DFT results

Q: What does MACE-MPA-0 (machine-learned potential) give for PdNiGe$_2$ in P2$_1$/m, monoclinic?
A: The shear modulus (Hill average) is 42.30 GPa and the Young's modulus (Hill average) is 113.0 GPa.

Task: estimate the PBEsol result for Pd$_3$NiGe$_2$Si$_2$ in Pm, monoclinic.
Answer: volume 14.6 Å³ per atom